DFT results

Ca2Pt4ZnSi3 (P-4m2, tetragonal), neutral calcium antisite on the zinc site (Ca_Zn), 40-atom host supercell by HSE03 → electronic DOS in a window of about ±0.4 eV centered on the Fermi energy 0.435 states/eV per atom
NbMoCoAl9 (P312, trigonal), zinc incorporated on the aluminum sublattice (Zn_Al) (site 3 of 4), substitution level 1/27 by DFT (PBEsol) → electronic DOS in a window of about ±0.4 eV centered on the Fermi energy 0.700 states/eV per atom
Sc2C (P-3m1, trigonal) by r2SCAN meta-GGA → electronic DOS in a window of about ±0.4 eV centered on the Fermi energy 0.741 states/eV per atom
NiPS (Pca2_1, orthorhombic), neutral vacant nickel site (Va_Ni), 24-atom host supercell by DFT (PBEsol) → electronic DOS in a window of about ±0.4 eV centered on the Fermi energy 0.451 states/eV per atom